At the r2SCAN meta-GGA level, Ru2LaAsN in Cmcm, No. 63 shows an imaginary dielectric function ε_2 (interband only) at 0.5 eV of 60, an imaginary dielectric function ε_2 (interband only) at 0.75 eV of 46, an imaginary dielectric function ε_2 (interband only) at 1 eV of 30, an imaginary dielectric function ε_2 (interband only) at 1.25 eV of 26, an imaginary dielectric function ε_2 (interband only) at 1.5 eV of 22 and an imaginary dielectric function ε_2 (interband only) at 2 eV of 24.
At the r2SCAN meta-GGA level, orthorhombic TaAgO3 shows a VB1–VB2 splitting of 0.00 eV.
According to r2SCAN meta-GGA, Ni3Mg2Ge in R-3m, No. 166 has a 3d orbital population per Ni atom (occupied states) of 9.0, an occupied Ni 3d band centre relative to E_F of -1.87 eV, a 4s orbital population per Ge atom (occupied states) of 1.5, an occupied Ge 4s band centre relative to E_F of -9.73 eV, a 4p orbital population per Ge atom (occupied states) of 3.5 and an occupied Ge 4p band centre relative to E_F of -4.33 eV.
At the r²SCAN shifted to the HSE06 gap level, CuZnS2O8 in P2_1/c, No. 14 shows an optical absorption edge at 1 μm⁻¹ (direct transitions only) of 3.96 eV, a calculated onset energy in excess of the band gap E_g of 0.04 eV, an optical absorption edge at 10 μm⁻¹ (direct transitions only) of 4.11 eV, a linear absorption coefficient (direct transitions, 589 nm) of 0.00 per μm and a maximum theoretical PV efficiency for a 0.5-micrometer-thick absorber (direct absorption only) of 0.0 %.
According to r2SCAN meta-GGA, NiRh4Cu in P4/mmm has a cell volume per atom of 13 A^3/atom.
At the HSE06 hybrid DFT level, V2Te3 in P2_1/m, No. 11 shows a calculated band gap of 0.0 eV.
According to r2SCAN meta-GGA, PdFeLa2N in P4/mmm, No. 123 has a cell volume per atom of 20 A^3/atom.
According to r2SCAN meta-GGA, Zn4Cu2Sr in I4/mmm, No. 139 has a DOS at E_F of 0.30 per eV per atom.